Calculated properties

| compound | symmetry | method | root-mean-square displacement of Tl along one axis at 0 K [angstrom] | root-mean-square displacement of Cd along one axis at 0 K [angstrom] | root-mean-square displacement of Sn along one axis at 0 K [angstrom] | root-mean-square displacement of S along one axis at 0 K [angstrom] |
|---|---|---|---|---|---|---|
| Tl2CdSnS4 | I-42m | r2SCAN+rVV10 | 0.050 | 0.050 | 0.041 | 0.058 |